Simulation summary

r2SCAN+SOC run on (100)-oriented tetragonal TaNb8 surface (I4/mmm), 9.8 Å film (remark: doubtful: it includes the strain energy of another functional's geometry) finished: surface energy γ = 2.4 J m-2
r2SCAN run on (110)-oriented orthorhombic Tl2S2Te surface (Cmc2_1), 11.9 Å film finished: surface energy γ = 0.2 J m-2
PET-OMat-S (machine-learned potential) run on CdZn2S3 (Cc), (010) surface, 11.7 Å film finished: surface energy γ = 0.4 J m-2
r2SCAN run on (101)-oriented tetragonal ordered Mg0.2Zn0.8Zr surface (P4/mmm), 6.5 Å film finished: surface energy γ = 1.8 J m-2
HSE06 run on (001)-oriented monoclinic Pd5S2 surface (C2/c), 10.7 Å film (remark: doubtful: it includes the strain energy of another functional's geometry) finished: surface energy γ = 0.7 J m-2
PET-OMat-S (machine-learned potential) run on (100)-oriented tetragonal CaMnFeGe2 surface (I-4m2), 5.8 Å film finished: surface energy γ = 1.3 J m-2
r2SCAN+D3(BJ) run on TiPdSi (Pnma), (110) surface, 9.7 Å film (remark: doubtful: it includes the strain energy of another functional's geometry) finished: surface energy γ = 2.7 J m-2
rev-vdW-DF2 run on (001)-oriented tetragonal Hf2Sn surface (I4/mmm), 19.2 Å film (remark: doubtful: it includes the strain energy of another functional's geometry) finished: surface energy γ = 2.8 J m-2